Computed values

Within HSE06+D3(BJ), neutral magnesium on the tin site (Mg(Sn)) in MgSn2O3 in #59 (24-atom supercell, referenced to the pure elements) (remark: doubtful: it includes the strain energy of another functional's geometry) is found to have a formation energy E_f of -2.07 eV.
Within GGA-PBEsol, TiTaFeCo(110) in #216 (4.2 Å thick) is found to have a work function φ of 4.35 eV.
A (001) slab of Ca3Mg2In2 (thickness ≈ 10 Å, indices referred to the ordered cell, Sr substituted for the outermost Ca) was studied in HSE, where its N(E) within ~0.2 eV of E_F equals 0.500 states/eV per atom.
HgZn2Te3 in #44 was studied in MACE-MPA-0 (machine-learned potential), where its Hill shear modulus equals 17.27 GPa, its Young's modulus E in the Hill approximation equals 45.36 GPa, its Poisson's ratio (Voigt–Reuss–Hill average) equals 0.313, its polycrystalline longitudinal elastic wave velocity v_l equals 3.209 km s⁻¹, its polycrystalline transverse sound velocity equals 1.674 km s⁻¹ and its elastic Debye temperature θ_D equals 175.5 K.
V6RuCo in Pm-3 was studied in HISS, where its N(E) within ~0.4 eV of E_F equals 0.473 states/eV per atom.
A 2D form of InSiS3 was studied in r²SCAN, where its E_vac − E_CBM equals 4.24 eV.
Within AM05, As substituting for S in NaScS2 in R-3m (1 in 14) (remark: doubtful: the moment doesn't fit the electron count, so bands are partly filled on this k-mesh) is found to have a net μ_spin per cell of 0.556 Bohr magnetons and a max. atomic spin moment m_s of 0.144 Bohr magnetons.
Within HSE, Rh substituting for Zn in spinel ZnGa2O4 in Fd-3m (25% Rh) is found to have a lattice constant a of 8.393 Å, a mean dopant-site bond length (CN = 4) of 2.082 Å and a change in cell volume per atom of 2.062 %.